Computed values

r2SCAN run on CdAl4As4Se (R3m, No. 160) finished: B0 = 70 GPa
r2SCAN run on MnNiPt3 (Cmcm, No. 63) finished: average Bader volume of Mn = 9.5 Å3, average Bader volume of Ni = 10.4 Å3, average Bader volume of Pt = 16.9 Å3
r2SCAN run on CaSO3 (P21/c) finished: Vzz(Ca) = -1.96 ×10²¹ V/m², EFG asymmetry parameter η at the Ca site = 0.74, Ca NQCC (absolute value) = 1.93 MHz, highest Ca NQR frequency = 0.390 MHz, Vzz(S) = -20.9 ×10²¹ V/m², EFG asymmetry parameter η at the S site = 0.03
r2SCAN run on SnGeO4 (Cmmm, No. 65) finished: single-crystal elastic constant C11 = 477 GPa, single-crystal elastic constant C12 = 8.3 GPa, single-crystal elastic constant C13 = 211 GPa, single-crystal elastic constant C22 = 472 GPa, single-crystal elastic constant C23 = 117 GPa, single-crystal elastic constant C33 = 478 GPa
HSE06 run on Co2(SeO3)Cl2 (P2_1/m, No. 11) finished: maximum absolute local magnetic moment on Co (atomic-sphere integration) = 2.61 Bohr magnetons
r2SCAN run on TiCoRhCu (Pmmm) finished: log-log slope of magnetic moment versus volume = 2.11, inverse volume compressibility = 191 GPa
r2SCAN run on TiRuPdAl (P4mm, No. 99) finished: interband ε2 at 3 eV = 23, interband ε2 at 5 eV = 12
r2SCAN run on ScPt3Zn2 (P-3m1, No. 164) finished: absorption cross section per particle volume (C_abs/V) for a small sphere immersed in water, 400 to 700 nm = 25 μm²/μm³, absorption cross section per particle volume (C_abs/V) for a small sphere immersed in water, 700 to 1350 nm = 4.4 μm²/μm³